At the DFT (r2SCAN) level, S diffusion along the coherent interface of Ir(111) with Ru(0001) (1:1 lattice match, 0° rotation, strains of 0.5% and 0.5% in Ru) (remark: this method missed its lab check; an idealized interface) shows an energy difference between substitutional S and the most stable state of S there of 0.00 eV, a ΔE(S_Ir–V_Ir) vs. the lowest-energy S configuration there of 0.84 eV and a relative energy of the S interstitial or interstitialcy, referenced to the most stable S state there of 2.01 eV.
At the DFT (r2SCAN) level, S diffusion along the coincidence interface of Rh(111) with Al-terminated α-Al2O3(0001) (matched at 3:1 surface cells, rotated by 30°, Al2O3 strained by -2.2% and -2.2%) (remark: this method missed its lab check; an idealized interface; the cell's two interfaces act on each other across the thin layer) shows an energy difference between substitutional S and the most stable state of S there of 0.00 eV, a ΔE(S_Rh–V_Rh) vs. the lowest-energy S configuration there of 0.47 eV and a relative energy of the S interstitial or interstitialcy, referenced to the most stable S state there of 1.17 eV.
At the DFT (r2SCAN) level, S diffusion along the Σ5(310)[001] STGB in fcc Ir (remark: this method missed its lab check) shows an energy difference between substitutional S and the most stable state of S there of 0.56 eV and a relative energy of the S interstitial or interstitialcy, referenced to the most stable S state there of 0.00 eV.
At the DFT (r2SCAN) level, S diffusing along the (11$\bar{2}$2)[1$\bar{1}$00] STGB of hcp Ru (remark: this method missed its lab check) shows an energy difference between substitutional S and the most stable state of S there of 0.00 eV, a ΔE(S_Ru–V_Ru) vs. the lowest-energy S configuration there of 1.12 eV and a relative energy of the S interstitial or interstitialcy, referenced to the most stable S state there of 0.24 eV.